Computed values

crystal & system & functional & remark & free energy of the product complex with respect to the isolated reactants at 25 °C [kJ mol⁻¹] \\
\hline
hydrolysis of the Si-P bond of SiF3-PH2 (a cluster model of phosphorus-doped silicon) in aqueous solution & 3 further explicit waters, in pure water, associative path & DLPNO-CCSD(T)/CBS//B3LYP-D4 plus ωB97M-V/SMD solvation & this method missed its lab check & -48.3 \\
the aqueous cleavage of the Ta-O bond of TaO(OH)2-OTaO(OH)2 (a cluster model of Ta2O5) by H3PO4 & 6 further explicit waters, etchant at 1 mol/L, a path on which the metal first binds the new group & ωB97M-V/SMD//B3LYP-D4 & this method missed its lab check; includes the metal's uptake of water; the metal may hold too few waters; forms with a further bridge, which can be much lower, were left out & -106.6 \\
HF attack on a Ge(OH)3-OSiH3 cluster representing oxidized SiGe with Ge–O bond rupture in aqueous medium & 4 further explicit waters, etchant at 1 mol/L, associative path & ωB97M-V/C-PCM//B3LYP-D4 & this method missed its lab check & 21.7 \\